otherwise H-covered Si(110), band of the Si-Cl stretch of Cl bonded to Si (mixed with the motion of the slab's own bonds; 3 modes per cell) at the reacting site after the step SiH2Cl2(g) → SiH2Cl* + Cl* (at two bonded surface atoms (bare Si and bare Si)), 1.3 nm² cell | r2SCAN+rVV10 (remark: the product may have lower forms) | average bond length for the stretching mode: 2.071 angstrom | Cartesian interatomic force constant along the bond: 13.9 eV/Å² | contribution of the assigned motion to the band: 60 %
greenockite (cadmium sulfide), Ir incorporated on the Cd sublattice (IrCd) | HSE | maximum stable charge state: 2 e | lowest stable charge state: 0.00 e
zinc-blende ZnS, Co incorporated on the Zn sublattice (CoZn), net spin 3 μB at charge 0 and 2 μB at charge -1 | HISS (remark: such values missed their lab check) | vertical emission energy for radiative electron capture at charge state 0: 0.31 eV | vertical photoionisation energy for electron release from charge state -1: 0.87 eV | vertical emission energy for radiative hole capture at charge state -1: 3.06 eV | vertical hole photoionization energy of the defect in charge state 0: 3.61 eV
pristine Rh(111), N atom (bonded to H and 2 C, and to Rh of the surface) of intact adsorbed HNEt2, coverage 1.01 per nm² | RPBE ΔSCF on r2SCAN+rVV10 geometries (remark: its lab check passed, but had no case like this) | N 1s BE (vs. EF, one-point calibration to experiment): 399.65 eV
IGZO (P2/m, #10), Zn antisite on the Ga site adjacent to N incorporated on the O sublattice (ZnGa–NO), with its cations ordered, on the O site with 1 Ga + 3 In neighbours at a mean 2.15 Å, net spin 1 μB at charge +3 and 2 μB at charge +2, in a metastable form at charge +2 | HSE (remark: it has rearranged away from the named sites; an unsure charge correction; from an extrapolated curve; such barriers missed their lab check, and real ones can be far lower) | classical electron capture barrier at charge +3 from the configuration coordinate diagram: 0.14 eV | Marcus activation energy for electron capture by the defect in charge state +3: 0.16 eV | Marcus barrier height for hole trapping at the defect with charge +2: 0.84 eV
Ni2Al3 intermetallic (P-3m1, #164), one Br atom captured by the Ni monovacancy | RPBE on rescaled r2SCAN geometries (remark: not checked against measurements; the lowest interstitial has a host atom off its site, which may take a high barrier to reach) | log10 of the vacancy-to-host-atom ratio at which half of the bromine is trapped at 100 °C: -17.5 | log10 of the vacancy-to-host-atom ratio at which half of the bromine is trapped at 400 °C: -9.6 | log10 of the vacancy-to-host-atom ratio at which half of the bromine is trapped at 800 °C: -5.9
gas-phase dissociative electron attachment e⁻ + MoF5(hmds) → MoF5 + hmds⁻, hmds: bis(trimethylsilyl)amido | ωB97M-V//ωB97X-D3(BJ) (remark: not checked against measurements) | thermodynamic threshold energy at 0 K: -0.29 eV
gas-phase oxidative addition Ru(Me-amd)2(CO) + CH3CH2I → Ru(Me-amd)2(C2H5)I(CO), Me-amd: N,N'-dimethylacetamidinate | ωB97X-D3(BJ) | entropy of activation at 298 K and 1 bar (singlet pathway, from separated reactants): -208.4 J/(mol K) | ZPE correction to the singlet barrier height measured from the isolated reactants: 5.0 kJ/mol
amorphous 2:3:1 indium-gallium-zinc oxide, H atom (of a hydroxyl; nearest O at 0.974 and 2.01 Å; its O has Ga at 1.91 Å (which has 5 O), In at 2.37 Å (6 O)) at interstitial H (charge +1; as a hydroxyl; nearest metals Ga at 2.3 Å, Ga at 2.6 Å, In at 2.6 Å, In at 3.0 Å and Ga at 3.0 Å) | LAK on r2SCAN geometries (remark: such values missed their lab check, which had only other elements; a learned potential made the glass) | ²H NMR quadrupolar coupling parameter C_Q: 0.266 MHz | electric field gradient asymmetry parameter: 0.09
aqueous HfF3-OHf(OH)3 + H2O2 reaction (Hf–O cleaved, etchant O–O bond preserved, HfO2 cluster model), 3 further explicit waters, etchant at 1 mol/L, a path on which the metal first binds the new group | ωB97M-V/SMD//B3LYP-D4 (remark: this method missed its lab check; includes the metal's uptake of water; the metal may hold too few waters; forms with a further bridge, which can be much lower, were left out) | electronic reaction energy from the separated reactants to the third intermediate, bond whole, new non-water group on the metal: -209.5 kJ/mol | electronic energy of TS4 (Hf–O bond cleavage) relative to the separated reactants: -156.5 kJ/mol | product complex (PC) electronic energy relative to infinitely separated reactants: -171.8 kJ/mol
β-Ga2O3 (C2/m) containing Lu_Ga defects at 6.3×10²⁰ cm⁻³ (1.67% of all Ga sites), periodic array of neutral dopants, site beside 6 O, at the undoped r2SCAN lattice, no spin-orbit coupling | r²SCAN (remark: not checked against measurements) | VBM shift upon doping, with host-core alignment: -0.008 eV | VBM spectral weight: 99 % | VBM weight on Lu: 0.1 % | EC(doped) − EC(undoped) with the host cores aligned: 0.056 eV | unfolded spectral weight of the conduction band minimum: 98 % | atom-projected weight of Lu at the conduction band edge EC: 0.5 %
V_O–N complex near the Al2O3/In0.5Ga0.5As(110) interface, 0.3 Å into the amorphous Al2O3 from interface 1, the upper (110) face of In0.5Ga0.5As against Al2O3 | HISS (remark: one site in one model; shallow levels aren't counted; includes a wider rearrangement of the stack) | charge state stable throughout the band gap of In0.5Ga0.5As: 0.00 e